tetragonal CuGa$_3$P$_2$Se$_2$ (P-4m2, No. 115) | r2SCAN | lattice thermal conductivity along a at 300 K by the Boltzmann equation in r2SCAN 12.51 W/(m K) | lattice thermal conductivity along b at 300 K by the Boltzmann equation in r2SCAN 12.51 W/(m K) | lattice thermal conductivity along c at 300 K by the Boltzmann equation in r2SCAN 6.92 W/(m K) | free path beyond which half of the heat is carried at 300 K by the Boltzmann equation in r2SCAN 169.9 nm | mean lattice thermal conductivity with one isotope of each element at 300 K by the Boltzmann equation in r2SCAN 10.86 W/(m K) | share of the heat-carrying phonons' scattering that is by four-phonon collisions at 300 K by the Boltzmann equation in r2SCAN 12.0 %
monoclinic Pd$_4$AuCd (C2/m, No. 12) | r2SCAN | density 12.75 g/cm³ | energy above competing phases -2 meV/atom | cohesive energy 3.72 eV/atom | states at Fermi level 0.49 per eV per atom
CuMg2AlSe4 (I-42m) | r2SCAN | lattice thermal conductivity along a at 300 K by the Boltzmann equation in r2SCAN 5.42 W/(m K) | lattice thermal conductivity along b at 300 K by the Boltzmann equation in r2SCAN 5.42 W/(m K) | lattice thermal conductivity along c at 300 K by the Boltzmann equation in r2SCAN 5.64 W/(m K) | free path beyond which half of the heat is carried at 300 K by the Boltzmann equation in r2SCAN 96.1 nm | mean lattice thermal conductivity with one isotope of each element at 300 K by the Boltzmann equation in r2SCAN 5.60 W/(m K) | share of the heat-carrying phonons' scattering that is by four-phonon collisions at 300 K by the Boltzmann equation in r2SCAN 17.0 %
tetragonal ordered Ga$_{0.75}$Al$_{0.25}$P (I-42m, No. 121) | Boltzmann equation in the hybrid HSE06 | share of the lattice thermal conductivity that is tunnelling between modes at 300 K by the Boltzmann equation in HSE06 0.19 % | ratio of the best direction's lattice thermal conductivity to the worst's at 300 K by the Boltzmann equation in HSE06 1.01 | lattice thermal conductivity in HSE06 at 300 K in the worst direction 58.0 W/(m K) | mean width of the phonons, as a share of their frequency, at 300 K by the Boltzmann equation in HSE06 0.58 % | mean lattice thermal conductivity at 300 K by the Boltzmann equation in HSE06 58.25 W/(m K)
orthorhombic KCu$_2$NbSe$_4$ (Ama2, No. 40) | AMSET without the carriers' screening of phonons (r²SCAN's bands fitted to HSE06's, with spin-orbit coupling) | share of polar phonons in the pure crystal's scattering of electrons at 600 K 97 % | ratio of the best axis's peak power factor with electrons at 600 K by AMSET to the worst axis's at that doping 11.2 | peak power factor with electrons at 600 K by AMSET along the best axis 4.1 μW/(cm K²) | conductivity with 10¹⁹ electrons per cm³ at 600 K by AMSET 2 S/cm | mobility with 10¹⁹ electrons per cm³ at 600 K by AMSET 1 cm²/(V s)
HgZnO2 (R-3m) | HSE06 | calculated band gap 2.4 eV
orthorhombic Sm$_3$Ir$_3$Zn (Cmcm, No. 63) | r2SCAN | density 12.18 g/cm³ | energy above competing phases 5 meV/atom | states at Fermi level 0.62 per eV per atom
wurtzite-kesterite Ag$_2$ZnSiS$_4$ | HSE06 | net magnetic moment 0.0 μB/atom